Computed values

DD-PBE0 on HSE06 geometries run on ferroelectric orthorhombic hafnium dioxide, pair made of fluorine on the oxygen site and nitrogen on the oxygen site, charge -1, spin 1/2, on the O site with 3 Hf at a mean 2.10 Å and the O site with 4 Hf at a mean 2.18 Å, about C1 symmetry, nucleus: Hf with 7 O at 2.06 to 2.25 Å, 3.15 Å from the atom with the most spin (remark: hardly checked against measurements for such a metal; this charge is never the stable one; the electron may be partly the host's own; the orbital term is left out, and may be large; the isotropic part lacks core polarization) finished: ¹⁷⁷Hf Fermi contact hyperfine interaction = -3.95 MHz, ¹⁷⁷Hf anisotropic hyperfine parameter b (A∥ = a + 2b) = 8.64 MHz